Calculated properties

Q: What does HSE06 on r²SCAN geometries give for an O vacancy holding one H (charge 0; as H on metal; the missing O was bonded to 2 In and 1 Ga; nearest metals Ga at 1.9 Å, In at 2.2 Å, In at 2.3 Å, In at 3.4 Å and In at 3.5 Å) in amorphous In-Ga oxide (In:Ga = 2:1) (remark: not checked against measurements; a learned potential made the glass; this form is never the stable one in HSE06)?
A: The standard deviation of the full EPR spectrum due to In, Ga and H hyperfine splittings is 569.2 mT, the overall ESR hyperfine broadening from In, Ga and H nuclei (standard deviation σ, single dominant nucleus excluded) is 13.0 mT and the spin participation ratio (as a fraction of a cell of about 180 atoms) is 0.022.

Q: What does r²SCAN give for an O vacancy holding one H (charge 0; as H on metal; the missing O was bonded to 1 In, 1 Ga and 1 Zn; nearest metals Zn at 1.9 Å, In at 2.2 Å, Ga at 2.9 Å, Zn at 3.3 Å and Zn at 3.7 Å) in amorphous In-Ga-Zn oxide (In:Ga:Zn = 1:3:2) (remark: not checked against measurements; a learned potential made the glass; this form is never the stable one in HSE06)?
A: The standard deviation of the full EPR spectrum due to In, Ga and H hyperfine splittings is 277.5 mT, the overall ESR hyperfine broadening from In, Ga and H nuclei (standard deviation σ, single dominant nucleus excluded) is 21.5 mT and the spin participation ratio (as a fraction of a cell of about 170 atoms) is 0.054.

Task: estimate the LAK on r²SCAN geometries result for an O vacancy (charge +1; the missing O was bonded to 1 Ga and 3 Zn; nearest metals Ga at 1.8 Å, Zn at 2.1 Å, Zn at 2.2 Å, Zn at 2.2 Å and In at 2.9 Å) in amorphous indium gallium zinc oxide with an atomic ratio of In:Ga:Zn = 1:1:2 (remark: not checked against measurements; a learned potential made the glass; it may ionize in a larger cell; this form is never the stable one in HSE06).
Answer: standard deviation of the full EPR spectrum due to In, Ga and H hyperfine splittings 40.0 mT, overall ESR hyperfine broadening from In, Ga and H nuclei (standard deviation σ, single dominant nucleus excluded) 11.3 mT and spin participation ratio (as a fraction of a cell of about 160 atoms) 0.074

Task: estimate the HSE06 on r²SCAN geometries result for an O vacancy (charge +1; the missing O was bonded to 2 Ga and 1 Zn; nearest metals Zn at 1.5 Å, Ga at 1.8 Å, Ga at 3.0 Å, Ga at 3.1 Å and Ga at 3.3 Å) in amorphous Ga-Zn oxide (Ga:Zn = 1:1) (remark: not checked against measurements; a learned potential made the glass; this form is never the stable one in HSE06).
Answer: standard deviation of the full EPR spectrum due to In, Ga and H hyperfine splittings 92.9 mT, overall ESR hyperfine broadening from In, Ga and H nuclei (standard deviation σ, single dominant nucleus excluded) 2.4 mT and spin participation ratio (as a fraction of a cell of about 160 atoms) 0.034

Q: What does LAK on r²SCAN geometries give for an O vacancy holding one H (charge 0; with one electron trapped on metals) in amorphous indium gallium zinc oxide with an atomic ratio of In:Ga:Zn = 1:4:1 (remark: not checked against measurements; a learned potential made the glass; such forms are almost never the stable ones; some sites may ionize in a larger cell; some sites aren't minima in HSE06)?
A: The SD of the complete ESR hyperfine pattern from In, Ga and H (8-site average) is 170.1 mT, the standard deviation σ of the entire electron paramagnetic resonance spectrum due to indium, gallium and hydrogen hyperfine splittings, smallest of 8 sites is 71.8 mT, the second-moment width √M_2 of the whole EPR spectrum from In, Ga and H hyperfine couplings (highest of 8 sites) is 522.8 mT and the 1σ spread over 8 sites in the rms width of the full EPR spectrum due to In, Ga and H hyperfine splittings is 146.1 mT.

Q: What does r²SCAN give for an O vacancy (charge +1; the missing O was bonded to 1 Ga and 2 Zn; nearest metals Ga at 1.8 Å, Zn at 2.0 Å, Zn at 2.3 Å, Zn at 3.1 Å and Zn at 3.1 Å) in amorphous indium gallium zinc oxide with an atomic ratio of In:Ga:Zn = 1:1:4 (remark: not checked against measurements; a learned potential made the glass; this form is never the stable one in HSE06)?
A: The standard deviation of the full EPR spectrum due to In, Ga and H hyperfine splittings is 79.4 mT, the overall ESR hyperfine broadening from In, Ga and H nuclei (standard deviation σ, single dominant nucleus excluded) is 14.3 mT and the spin participation ratio (as a fraction of a cell of about 160 atoms) is 0.045.

Task: estimate the r²SCAN result for interstitial H (charge 0; as H on metal; nearest metals In at 2.3 Å, Ga at 3.1 Å, In at 3.1 Å, Zn at 3.2 Å and In at 3.2 Å) in amorphous InGaZnO4 with a low mass density of 5.24 g cm⁻³ (remark: not checked against measurements; a learned potential made the glass; this form is never the stable one in HSE06).
Answer: standard deviation of the full EPR spectrum due to In, Ga and H hyperfine splittings 36.0 mT, overall ESR hyperfine broadening from In, Ga and H nuclei (standard deviation σ, single dominant nucleus excluded) 22.6 mT and spin participation ratio (as a fraction of a cell of about 170 atoms) 0.018

Task: estimate the LAK on r²SCAN geometries result for an O vacancy (charge +1; the missing O was bonded to 2 Ga and 1 Zn; nearest metals Ga at 1.6 Å, Zn at 2.0 Å, Ga at 2.5 Å, Ga at 2.8 Å and Ga at 3.2 Å) in amorphous Ga-Zn mixed oxide with a molar Ga-to-Zn ratio of 5:1 (remark: not checked against measurements; a learned potential made the glass; this form is never the stable one in HSE06).
Answer: standard deviation of the full EPR spectrum due to In, Ga and H hyperfine splittings 123.1 mT, overall ESR hyperfine broadening from In, Ga and H nuclei (standard deviation σ, single dominant nucleus excluded) 6.1 mT and spin participation ratio (as a fraction of a cell of about 170 atoms) 0.026

Task: estimate the HSE06 on r²SCAN geometries result for an O vacancy (charge +1; the missing O was bonded to 1 In and 3 Ga; nearest metals Ga at 1.9 Å, Ga at 2.2 Å, Ga at 2.3 Å, In at 2.5 Å and Ga at 3.4 Å) in amorphous In-Ga mixed oxide with a molar In-to-Ga ratio of 1:5 (remark: not checked against measurements; a learned potential made the glass; this form is never the stable one in HSE06).
Answer: standard deviation of the full EPR spectrum due to In, Ga and H hyperfine splittings 90.3 mT, overall ESR hyperfine broadening from In, Ga and H nuclei (standard deviation σ, single dominant nucleus excluded) 18.3 mT and spin participation ratio (as a fraction of a cell of about 180 atoms) 0.034

Q: What does LAK on r²SCAN geometries give for an O vacancy holding one H (charge 0; as H on metal; the missing O was bonded to 3 In and 1 Zn; nearest metals Zn at 1.6 Å, In at 2.1 Å, In at 2.2 Å, In at 3.6 Å and In at 3.6 Å) in amorphous In-Ga-Zn oxide (In:Ga:Zn = 4:1:1) (remark: not checked against measurements; a learned potential made the glass; this form is never the stable one in HSE06)?
A: The standard deviation of the full EPR spectrum due to In, Ga and H hyperfine splittings is 502.7 mT, the overall ESR hyperfine broadening from In, Ga and H nuclei (standard deviation σ, single dominant nucleus excluded) is 41.9 mT and the spin participation ratio (as a fraction of a cell of about 170 atoms) is 0.036.

Task: estimate the HSE06 on r²SCAN geometries result for an O vacancy (charge +1; the missing O was bonded to 2 Ga and 1 Zn; nearest metals Zn at 1.8 Å, Ga at 1.8 Å, Ga at 2.9 Å, Ga at 3.2 Å and Ga at 3.2 Å) in amorphous In-Ga-Zn oxide (In:Ga:Zn = 1:2:1) (remark: not checked against measurements; a learned potential made the glass; this form is never the stable one in HSE06).
Answer: standard deviation of the full EPR spectrum due to In, Ga and H hyperfine splittings 90.4 mT, overall ESR hyperfine broadening from In, Ga and H nuclei (standard deviation σ, single dominant nucleus excluded) 6.9 mT and spin participation ratio (as a fraction of a cell of about 170 atoms) 0.029

Task: estimate the HSE06 on r²SCAN geometries result for an O vacancy (charge +1; the missing O was bonded to 2 In and 1 Ga; nearest metals In at 2.0 Å, In at 3.0 Å, Ga at 3.1 Å, Ga at 3.2 Å and Ga at 3.3 Å) in amorphous In-Ga mixed oxide with a molar In-to-Ga ratio of 1:1 (remark: not checked against measurements; a learned potential made the glass; this form is never the stable one in HSE06).
Answer: standard deviation of the full EPR spectrum due to In, Ga and H hyperfine splittings 787.4 mT, overall ESR hyperfine broadening from In, Ga and H nuclei (standard deviation σ, single dominant nucleus excluded) 16.3 mT and spin participation ratio (as a fraction of a cell of about 180 atoms) 0.017

Task: estimate the LAK on r²SCAN geometries result for an O vacancy (charge +1; the missing O was bonded to 4 Ga; nearest metals Ga at 1.7 Å, Ga at 2.1 Å, Ga at 2.2 Å, Ga at 2.3 Å and Ga at 3.3 Å) in amorphous Ga2O3 (remark: not checked against measurements; a learned potential made the glass; this form is never the stable one in HSE06).
Answer: standard deviation of the full EPR spectrum due to In, Ga and H hyperfine splittings 114.6 mT, overall ESR hyperfine broadening from In, Ga and H nuclei (standard deviation σ, single dominant nucleus excluded) 7.4 mT and spin participation ratio (as a fraction of a cell of about 180 atoms) 0.030

Task: estimate the HSE06 on r²SCAN geometries result for interstitial H (charge 0; as H on metal; nearest metals Zn at 1.6 Å, Zn at 1.7 Å, Zn at 2.6 Å, Zn at 2.7 Å and Ga at 3.3 Å) in amorphous Ga-Zn mixed oxide with a molar Ga-to-Zn ratio of 1:5 (remark: not checked against measurements; a learned potential made the glass; the structure isn't a minimum in HSE06; this form is never the stable one in HSE06).
Answer: standard deviation of the full EPR spectrum due to In, Ga and H hyperfine splittings 9.1 mT, overall ESR hyperfine broadening from In, Ga and H nuclei (standard deviation σ, single dominant nucleus excluded) 1.3 mT and spin participation ratio (as a fraction of a cell of about 150 atoms) 0.075

Q: What does HSE06 on r²SCAN geometries give for an O vacancy (charge +1; the missing O was bonded to 2 In, 1 Ga and 1 Zn; nearest metals Ga at 1.8 Å, In at 2.2 Å, In at 2.6 Å, Zn at 2.7 Å and Ga at 3.7 Å) in amorphous indium gallium zinc oxide with an atomic ratio of In:Ga:Zn = 3:1:2 (remark: not checked against measurements; a learned potential made the glass; it may ionize in a larger cell; this form is never the stable one in HSE06)?
A: The standard deviation of the full EPR spectrum due to In, Ga and H hyperfine splittings is 109.0 mT, the overall ESR hyperfine broadening from In, Ga and H nuclei (standard deviation σ, single dominant nucleus excluded) is 21.0 mT and the spin participation ratio (as a fraction of a cell of about 170 atoms) is 0.026.

Q: What does LAK on r²SCAN geometries give for interstitial H (charge 0; as H on metal; nearest metals In at 1.9 Å, Ga at 2.5 Å, In at 3.0 Å, Zn at 3.2 Å and In at 3.3 Å) in amorphous indium gallium zinc oxide with an atomic ratio of In:Ga:Zn = 2:1:1 (remark: not checked against measurements; a learned potential made the glass; the structure isn't a minimum in HSE06; this form is never the stable one in HSE06)?
A: The standard deviation of the full EPR spectrum due to In, Ga and H hyperfine splittings is 54.8 mT, the overall ESR hyperfine broadening from In, Ga and H nuclei (standard deviation σ, single dominant nucleus excluded) is 15.3 mT and the spin participation ratio (as a fraction of a cell of about 170 atoms) is 0.060.